compound; symmetry; case; theory; remark; result
InRhTe2; R-3m; on the lattice of AuRhTe2; MS1; -; "density of states within about 0.2 eV of the Fermi level 0.407 states/eV per atom; mean Fermi velocity 5.799 10⁵ m/s"
orthorhombic NbCrCo; Imma; at 3 GPa; r2SCAN+rVV10; -; density of states within about 0.2 eV of the Fermi level 1.225 states/eV per atom
tetragonal HfZrTi2As2; I4mm; at 2.5 GPa; HSE06; -; density of states within about 0.2 eV of the Fermi level 0.354 states/eV per atom
tetragonal BeCu2GeSe4; I-42m; -; r2SCAN+SOC; -; density of states within about 0.2 eV of the Fermi level 0.039 states/eV per atom
tetragonal Fe2Co3Ni; P4mm; -; HSE06; -; "density of states within about 0.2 eV of the Fermi level 0.349 states/eV per atom; spin polarisation near the Fermi level -32.53 %; largest spin moment on one atom 3.150 μB"
tetragonal W2Ni; I4/mcm; -; PBEsol; -; "density of states within about 0.2 eV of the Fermi level 1.006 states/eV per atom; shear modulus (Hill average) 138.7 GPa; Young's modulus (Hill average) 362.4 GPa; elastic constant C11 471.3 GPa; elastic constant C12 253.0 GPa; elastic constant C13 219.2 GPa"
tetragonal ZrNb2N; P4/nmm; -; HSE12s; doubtful: the average over energy may be far from the value at the Fermi level itself, and can even change the other way; density of states within about 0.2 eV of the Fermi level 0.619 states/eV per atom
monoclinic Hf2CrMn2Fe; C2/m; -; vdW-DF-cx; doubtful; "density of states within about 0.2 eV of the Fermi level 0.831 states/eV per atom; spin polarisation near the Fermi level 17.34 %; largest spin moment on one atom 1.634 μB"
CoAl7; Fm-3m; -; LDA (VWN); -; density of states within about 0.2 eV of the Fermi level 0.527 states/eV per atom
tetragonal MnInSn; I4mm; -; LDA; -; "density of states within about 0.2 eV of the Fermi level 0.768 states/eV per atom; mean Fermi velocity 4.308 10⁵ m/s; spin polarisation near the Fermi level -30.48 %; largest spin moment on one atom 3.105 μB"
trigonal V2SiMoC4; P3m1; -1.5% biaxial strain in the (0001) plane; PBEsol; -; "density of states within about 0.2 eV of the Fermi level 0.507 states/eV per atom; energy relative to the unstrained cell 4.308 meV/atom; mean in-plane stress, positive in tension -4.152 GPa"
tetragonal MgCu2Ga; P4/mmm; -; LDA; -; "density of states within about 0.2 eV of the Fermi level 0.276 states/eV per atom; mean Fermi velocity 10.73 10⁵ m/s"
orthorhombic YNiB2; Amm2; at 4 GPa; rev-vdW-DF2; -; "density of states within about 0.2 eV of the Fermi level 0.668 states/eV per atom; mean Fermi velocity 2.618 10⁵ m/s"
trigonal SrLaAg2Si2; P-3m1; on the lattice of SrLaAg2Ge2; HSE06; -; density of states within about 0.2 eV of the Fermi level 0.513 states/eV per atom
tetragonal LaAuGa6; P4/mmm; at 10 GPa; HSE06; -; density of states within about 0.2 eV of the Fermi level 0.180 states/eV per atom
tetragonal Sc2NiAg; P4/mmm; -; BEEF-vdW; -; "density of states within about 0.2 eV of the Fermi level 0.833 states/eV per atom; mean Fermi velocity 3.941 10⁵ m/s"
Zr4C3N; Cmmm; -; HSE03+SOC; -; density of states within about 0.2 eV of the Fermi level 0.155 states/eV per atom
rhombohedral Rh2Cu3; R-3m; -; SG4; -; density of states within about 0.2 eV of the Fermi level 0.848 states/eV per atom
orthorhombic Ru5Rh3; Amm2; -; LDA; -; density of states within about 0.2 eV of the Fermi level 1.007 states/eV per atom
tetragonal TaNbAu; P4/nmm; on the lattice of TaNbPd; PBEsol; -; "density of states within about 0.2 eV of the Fermi level 0.677 states/eV per atom; Drude plasma energy (mean over directions) 5.013 eV; Drude plasma energy (in the basal plane) 5.154 eV; Drude plasma energy (along c) 4.717 eV; resistivity times mean free path, ρλ (mean over directions) 10.30 10⁻¹⁶ Ω m²; resistivity times mean free path, ρλ (in the basal plane) 9.578 10⁻¹⁶ Ω m²"
trigonal Co2AlGa2; P-3m1; -; r2SCAN; -; "density of states within about 0.2 eV of the Fermi level 0.771 states/eV per atom; Drude plasma energy (mean over directions) 4.869 eV; Drude plasma energy (in the basal plane) 4.965 eV; Drude plasma energy (along c) 4.671 eV; resistivity times mean free path, ρλ (mean over directions) 8.436 10⁻¹⁶ Ω m²; resistivity times mean free path, ρλ (in the basal plane) 8.042 10⁻¹⁶ Ω m²"
tetragonal CaLaYZn; I4/mmm; -; HSE06; -; density of states within about 0.2 eV of the Fermi level 0.611 states/eV per atom
cubic TiAgCuSn; F-43m; on the lattice of TiRhCuSn; HSE06; doubtful; "density of states within about 0.2 eV of the Fermi level 0.373 states/eV per atom; largest spin moment on one atom 0.000 μB"
Pt8Cu; I4/mmm; -; r2SCAN+D3(BJ)-ATM+SOC; -; density of states within about 0.2 eV of the Fermi level 1.124 states/eV per atom
orthorhombic In4NSb3; Pmm2; -; r2SCAN+SOC; -; density of states within about 0.2 eV of the Fermi level 0.093 states/eV per atom
cubic TaAlRu4; F-43m; -; mBEEF; -; density of states within about 0.2 eV of the Fermi level 1.030 states/eV per atom
orthorhombic Sn2GeSi; Pmm2; -0.75% biaxial strain in the (001) plane; r2SCAN-L; -; density of states within about 0.2 eV of the Fermi level 0.043 states/eV per atom
HfVSi2C4; P3m1; -; TPSS; -; density of states within about 0.2 eV of the Fermi level 0.259 states/eV per atom
trigonal CaScCu2Ge2; P-3m1; -; LAK; -; density of states within about 0.2 eV of the Fermi level 0.407 states/eV per atom
cubic Ni2AuPb; Fm-3m; -; r2SCAN; -; "density of states within about 0.2 eV of the Fermi level 0.591 states/eV per atom; mean Fermi velocity 5.995 10⁵ m/s; shear modulus (Hill average) 28.39 GPa; Young's modulus (Hill average) 79.89 GPa; elastic constant C11 157.7 GPa; elastic constant C12 136.2 GPa"
hexagonal Ti4CdC2P; P-6m2; on the lattice of Ti4InC2P; BLYP; -; density of states within about 0.2 eV of the Fermi level 0.700 states/eV per atom
rhombohedral Ag2In3Al3; R32; -; OFR2; doubtful; density of states within about 0.2 eV of the Fermi level 0.385 states/eV per atom